Calculated properties

## zinc-blende InP (F-43m), Si on P's site, net spin 1 μB at charge 0 and 0 μB at charge -1
HSE06 results
remark: such barriers missed their lab check, and real ones can be far lower
classical capture barrier from the configuration-coordinate curves (electron capture at charge 0): 0.68 eV

## Pt substituting for one Ru atom at a depth of 3.0 Å in Ru(10$\bar{1}$0)
rev-vdW-DF2 results
remark: this method missed its lab check on pure metals
substitution energy (Pt taken from solid Pt, Ru returned to solid Ru): 0.13 eV
segregation energy (from the like site 4.6 Å deep, negative if this site is favored): 0.19 eV

## wurtzite beryllia, $\mathrm{Ti_{Be}}$
r²SCAN with HSE06 band edges results
remark: such peaks were too low in GaN; this method missed its lab check on levels
emission peak if radiative (hole capture at charge 0): 4.41 eV

## CHOH* → HCO* + H* on Co(0001)
harmonic transition-state theory on RPBE//rev-vdW-DF2 results
log10 of the forward rate constant in s⁻¹ (200 °C): 7.0
log10 of the forward rate constant in s⁻¹ (300 °C): 8.1
log10 of the forward rate constant in s⁻¹ (400 °C): 8.9
log10 of the backward rate constant in s⁻¹ (300 °C, per site at unit coverages): 4.5

## free-standing (101) slab of tetragonal (P42/nmc) Hf$_{0.5}$Zr$_{0.5}$O$_{2}$ with 5 cation layers, Miller indices referred to a 3.6 × 3.6 × 5.2 Å cell, alternating Hf and Zr planes, 4 HF adsorbed per 45 Å² cell on each surface
r²SCAN+rVV10 results
remark: not checked against measurements
energy of the crystal that it was cut from relative to the bulk monoclinic (P21/c) phase: 94.9 meV per cation

## H interstitial in amorphous In-Zn-O (In:Zn = 2:1), charge +1 (hydroxyl), O–In bond lengths 2.11 and 2.28 Å, H to next O 1.71 Å
r2SCAN results
remark: a learned potential made the glass; this method's wavenumbers just missed their lab check
harmonic O-H stretch wavenumber: 3124 cm-1
O-H bond length: 0.994 Å
Bader charge of H: 0.61 e

## free pair of neutral boron and xenon atoms, lowest-lying state found, rV(r)/(Z_1Z_2) in atomic units
scalar-relativistic r²SCAN results
remark: not checked against measurements
screening function (1 Å apart): 0.0173
screening function (1.1 Å apart): 0.0130
screening function (1.2 Å apart): 0.00961
screening function (1.3 Å apart): 0.00699
screening function (1.4 Å apart): 0.00505
screening function (1.5 Å apart): 0.00364

## gas-phase dissociative ionization e⁻ + B(O)Me → BMe⁺ + O + 2 e⁻
ωB97M-V//ωB97X-D3(BJ) results
remark: not checked against measurements
thermochemical threshold energy at 0 K: 18.02 eV